Calculated properties

Q: What does ωB97X-D3(BJ) give for gaseous Ge(OMe)3⁺ (singlet, cation of: trimethoxogermanium)?
A: The Hirshfeld charge of the germanium atom is 0.88 e and the partial charge on each coordinated methoxy group in the Hirshfeld scheme is 0.04 e.

Q: What does transition-state theory on optB88-vdW//r2SCAN+rVV10 give for the reaction C6H15O3Si* + H2 → Si(nPr)(OMe)3 + H* at a full inhibitor layer of trimethoxy(propyl)silane (bound by Si(nPr)(OMe)3 → SiC6H15O3* + ½ H2; 1.9 per nm²) on bare Ru(0001) (1.57 nm² cell, gas at 10 Pa) (remark: r2SCAN+rVV10 missed its lab check on layers' densities and losses; the reference surface relaxed to a lower form)?
A: The activation energy from the local Arrhenius slope for gaseous product desorption at 250 °C is 1.19 eV and the log10(k_des/s⁻¹) of the gaseous product at 250 °C is 8.3.

Task: estimate the LAK on r2SCAN geometries result for an O atom (bonded to 1 In and 3 Ga; 3.07 Å from the defect) at interstitial H (charge +1; as a hydroxyl; nearest metals Ga at 2.4 Å, Ga at 2.4 Å, Ga at 2.7 Å, Ga at 2.8 Å and Ga at 3.0 Å) in amorphous oxide of In and Ga in the atomic ratio 1:2 (remark: such values missed their lab check; a learned potential made the glass; includes a lasting rearrangement of the glass).
Answer: nuclear quadrupole coupling constant C_Q of ¹⁷O 3.65 MHz

Q: What does r²SCAN give for O_i migration in Ta2N [P-31m] (at the energy maximum along the (001) in-plane migration path, O 4-fold coordinated by Ta)?
A: The shortest O-Ta interatomic distance is 1.98 Å, the separation of the oxygen atom from the closest ideal O-neighboring tantalum lattice site is 1.55 Å and the jump length of O is 1.80 Å.

Q: What does r²SCAN give for an H atom (neighbours Ga at 1.62 Å (which has 3 O), Zn at 1.93 Å (3 O); nearest O at 2.77 and 2.92 Å) at an O vacancy holding one H (charge 0; as H on metal; the missing O was bonded to 2 Ga and 1 Zn; nearest metals Zn at 1.8 Å, Ga at 1.9 Å, Ga at 2.1 Å, Zn at 3.4 Å and Ga at 3.5 Å) in amorphous oxide of Ga and Zn in the atomic ratio 1:1 (remark: not checked against measurements; a learned potential made the glass; this form is never the stable one in HSE06)?
A: The ¹H a_iso is 69.4 MHz, the ¹H A-tensor principal value (smallest by absolute value) is 61.6 MHz, the intermediate-magnitude principal value of the ¹H hyperfine tensor is 63.7 MHz and the ¹H hyperfine coupling tensor principal component (largest in magnitude) is 82.9 MHz.

Task: estimate the HSE06-D3//r2SCAN+rVV10 result for SiMe3Cl adsorbed on fluorinated bixbyite In2O3(111), with 3.4 bridging F per nm² (intact molecule, surface coverage 0.56 nm^-2) (remark: not checked against measurements; at best metastable, as a reacted form is lower in r2SCAN+rVV10).
Answer: binding energy to the surface (negative if bound) -1.01 eV

Q: What does ωB97M-V//ωB97X-D3(BJ) give for the gas-phase dissociation HfF4(CO)⁺ (in loosely held pieces) → HfF3(CO) + F⁺ (remark: not checked against measurements; DFT may falsely share the charge between the ion's pieces)?
A: The 0 K dissociation energy is 11.62 eV.

Q: What does r²SCAN give for a Si atom occupying a Ga lattice site complexed with a Fe atom occupying a Ga lattice site in GaN (charge +1, C1 symmetry, local vibrational mode: the 4th highest of 7, mainly a stretch of N-Si) (remark: may lie within the host's longitudinal optical band)?
A: The normalized kinetic energy distribution (KED) weight in the mode for a neighboring N atom 1.79 Å away from the defect's Si is 0.58 and the proportion of the vibrational mode's kinetic energy localised on the silicon of the defect is 0.16.

Q: What does r2SCAN+rVV10 give for a free-standing (-111) film of 5 cation layers cut from monoclinic (P21/c) ZrO2 (with 1 H2O taken up on each face per 44 Å² cell) (remark: not checked against measurements; sensitive to the arrangement of H)?
A: The magnitude of the vacuum potential step across the slab is 0.00 eV and the ΔIP vs. bare film (bulk VBM reference, mean of both surfaces) is -0.67 eV.

Q: What does GGA-PBEsol give for tetragonal (P42/nmc) HfO2 with Mn on 6.25% of the cation sites and compensating vacancies on 3.12% of the O sites (stress-free, one quasi-random Hf30Mn2O62 cell) (remark: not checked against measurements; the tetragonal cell is distorted, and is tetragonal only on average)?
A: The shortest pseudocubic lattice parameter is 5.066 Å, the intermediate axis length of the pseudocubic unit cell is 5.080 Å and the largest of the three pseudocubic cell lengths is 5.119 Å.

Task: estimate the HSE06 ΔSCF on r2SCAN+rVV10 geometries result for a C atom (bonded to 2 N and C) of gaseous N,N'-di-tert-butylacetamidine (HtBu-amd) (isolated gas-phase molecule).
Answer: C 1s binding energy (referenced to the vacuum level, calibrated to one measured line) 292.03 eV and C 1s core-level shift with respect to C bound to 4 H atoms in gaseous CH4 1.19 eV

Task: estimate the rev-vdW-DF2 result for the band of the Ge-Si stretch of Si bonded to three Cl and Ge (mixed with the skeletal bend at Si bonded to three Cl and Ge; symmetric Si-Cl stretch of Cl bonded to Si; one mode per cell) at the reacting site after the step SiCl2(g) + Cl* → SiCl3* (at a surface Ge atom next to Si) on Cl-capped (001) face of silicon with 2×1 periodicity (computational cell 2.4 nm² in area) (remark: the product may have lower forms).
Answer: avg. bond length (stretching bonds) 2.403 Å

Task: estimate the HSE06 (partly with r2SCAN force constants) + T-matrix and Boltzmann transport result for an In atom occupying a Zn lattice site in ZnO (q = +1, without phonon-carrier scattering, orientational average) (remark: the same calculation in r2SCAN missed its lab check on dopants that give free carriers; the defect's scattering is probably a little low).
Answer: defect concentration giving ΔκL/κL,0 = −10% at 300 K 3.1e+19 cm^-3 and defect concentration giving ΔκL/κL,0 = −50% at 300 K 5.5e+20 cm^-3

Q: What does r2SCAN on HSE06 geometries give for a substitutional As impurity in cubic diamond (C) (charge 0, spin 1/2, about C3v symmetry, nucleus: C with 4 C at 1.54 to 1.56 Å, 2.93 Å from the atom with the most spin, mean of 3 alike) (remark: the cell is far too small for this state)?
A: The N↑ − N↓ in the atom's Voronoi cell is 0.007 electrons.

Task: estimate the r2SCAN+rVV10 result for a gain peak (mostly the bend of OH bonded to Hf and Si) in the infrared difference spectrum (after less before, reacting groups only, field normal to the surface, 20 cm-1 line width) of the step O-HfCl3* + N2H4 → O-HfCl2(NHNH2)* + HCl (earlier: HfCl4 binds at O-H and loses Cl as HCl) on α-cristobalite SiO2(101) surface with 4.9 single silanol groups per nm² (computational cell 1.6 nm² in area) (remark: not checked against measurements; the product may have lower forms).
Answer: infrared intensity per cell of a single line as high as the gain peak 350 km/mol

Task: estimate the rev-vdW-DF2//r2SCAN+rVV10 result for the reaction NH2* + APTES → C9H22NO3Si* + NH3 (APTES = (3-aminopropyl)triethoxysilane) on amorphous Si3N4 with 4.3 NH2 and 4.3 NH per nm² (1.16 nm² cell) (remark: r2SCAN+rVV10 missed its lab check on barriers; crowded by its periodic images; its edge-sharing tetrahedra may be unusually reactive; one patch of a glass that a learned potential made; the slab has a lower form).
Answer: energy barrier with respect to the adsorbed state 1.66 eV and ETS relative to the separated reactants 0.41 eV